{"compound": "diamond cubic Si", "space_group": "Fd-3m", "system": "C on Si's site next to interstitial N, charge -1, Cs symmetry, local vibrational mode: the highest of 5, an asymmetric Si-N-Si stretch", "method": "PBEsol at r2SCAN's lattice", "vibrational wavenumber in the harmonic approximation using a cell with 64 sites and a single k point [cm-1]": 1203}
{"compound": "4H-carborundum", "system": "carbon-on-silicon antisite paired with interstitial oxygen, 4H polytype, charge 0, C1 symmetry, local vibrational mode: the highest of 6, an asymmetric C-O-Si stretch", "method": "HSE06 at r2SCAN's lattice", "ω_harm [cm-1]": 1273}
{"compound": "low-cristobalite SiO2(101) (single-silanol coverage: 4.9 nm⁻²)", "system": "gain peak (mostly the O-H stretch of OH bonded to Hf) in the infrared difference spectrum (after less before, reacting groups only, field normal to the surface, 20 cm-1 line width) of the step Hf-O-H* + ZrCl4 → Hf-O-ZrCl3* + HCl (earlier: HfCl4 binds at O-H and loses Cl as HCl, then H2O replaces the grafted group's Cl with OH, releasing HCl (three times)), supercell cross-section 1.6 nm²", "method": "r2SCAN+rVV10", "remark": "such values missed their lab check in r2SCAN+rVV10; the product may have lower forms", "harmonic vibrational wavenumber ν̃ [cm-1]": 3861}
{"compound": "monoclinic hafnium(IV) oxide", "system": "interstitial nitrogen, charge +1, C1 symmetry, local vibrational mode: the only one", "method": "PBEsol at r2SCAN's lattice", "remark": "its lab check passed, but had no case like this", "ω_harm [cm-1]": 865}
{"compound": "hydroxylated α-Al2O3(0001), with 15.3 bridging OH per nm²", "system": "band of the C-C stretch of CH bonded to two C and Hf (mixed with the bend of CH bonded to two C and Hf; the 4th highest in wavenumber of 4 such; one mode per cell) at the reacting site after the step O-H* + Hf(MeCp)2Me(OMe) → O-Hf(MeCp)2(OMe)* + CH4, 1.4 nm² cell", "method": "rev-vdW-DF2", "remark": "such values missed their lab check in r2SCAN+rVV10; the product may have lower forms", "harmonic vibrational wavenumber ν̃ [cm-1]": 1247}
{"compound": "bare AlN(10-10)", "system": "band of the rock of CH3 bonded to N (the 2nd highest in wavenumber of 4 such; one mode per cell) at the reacting site after the step SiMe3(NMe2) → SiMe3* + NMe2*, 0.9 nm² cell", "method": "rev-vdW-DF2", "remark": "the product may have lower forms", "harmonic vibrational wavenumber ν̃ [cm-1]": 1114}
{"compound": "β-Si3N4(0001) surface terminated with 6.0 NH2 and 6.0 NH per nm²", "system": "band of the rock of NH2 bonded to Si (mixed with the rock of CH2 bonded to C and N; rock of CH3 bonded to C; the 3rd highest in wavenumber of 3 such; one mode per cell) at the reacting site after the step N-H* + Hf(NEtMe)4 → N-Hf(NEtMe)3* + HNEtMe, supercell cross-section 1.5 nm²", "method": "r2SCAN+rVV10", "remark": "such values missed their lab check in r2SCAN+rVV10; the product may have lower forms", "harmonic vibrational wavenumber ν̃ [cm-1]": 796}
{"compound": "gaseous OsOCl2⁺", "system": "doublet, cation of: dichlorooxoosmium", "method": "ωB97X-D3(BJ)", "vibrational wavenumber in the harmonic approximation (mode 1 out of 6, lowest first) [cm-1]": 123, "vibrational wavenumber in the harmonic approximation (mode 2 out of 6, lowest first) [cm-1]": 133, "vibrational wavenumber in the harmonic approximation (mode 3 out of 6, lowest first) [cm-1]": 212, "vibrational wavenumber in the harmonic approximation (mode 4 out of 6, lowest first) [cm-1]": 487, "vibrational wavenumber in the harmonic approximation (mode 5 out of 6, lowest first) [cm-1]": 506, "vibrational wavenumber in the harmonic approximation (mode 6 out of 6, lowest first) [cm-1]": 1172}
{"compound": "OH/H-terminated Ge(100)-(2×1) (one of each per dimer, all OH on the same side of the dimer row)", "system": "band of the bend of OH bonded to Ge (mixed with the rock of CH3 bonded to C; the higher in wavenumber of 2 such; one mode per cell) at the reacting site after the step O-H* + Hf(NEtMe)4 → O-Hf(NEtMe)3* + HNEtMe, supercell cross-section 1.3 nm²", "method": "r2SCAN+rVV10", "remark": "the product may have lower forms", "harmonic vibrational wavenumber ν̃ [cm-1]": 1091}
{"compound": "gaseous RuOF2⁺", "system": "quartet, cation of: difluorooxoruthenium", "method": "ωB97X-D3(BJ)", "remark": "a ground state's spin is unsure", "vibrational wavenumber in the harmonic approximation (mode 1 out of 6, lowest first) [cm-1]": 139, "vibrational wavenumber in the harmonic approximation (mode 2 out of 6, lowest first) [cm-1]": 188, "vibrational wavenumber in the harmonic approximation (mode 3 out of 6, lowest first) [cm-1]": 270, "vibrational wavenumber in the harmonic approximation (mode 4 out of 6, lowest first) [cm-1]": 756, "vibrational wavenumber in the harmonic approximation (mode 5 out of 6, lowest first) [cm-1]": 817, "vibrational wavenumber in the harmonic approximation (mode 6 out of 6, lowest first) [cm-1]": 1073}
{"compound": "monoclinic hafnium zirconate (HfZrO4)", "space_group": "#7", "system": "interstitial hydrogen paired with interstitial oxygen, polar orthorhombic phase, Hf and Zr in alternate (001) planes, charge +1, at a 3-fold site of O, C1 symmetry, local vibrational mode: the highest of 4, mainly a stretch of O-H", "method": "DFT-r2SCAN", "ω_harm [cm-1]": 3622, "harmonic frequency with the defect's H replaced by D [cm-1]": 2634, "harmonic frequency ω with an O atom 0.97 Å away from the defect's H labeled as ¹⁸O instead of ¹⁶O [cm-1]": 3610}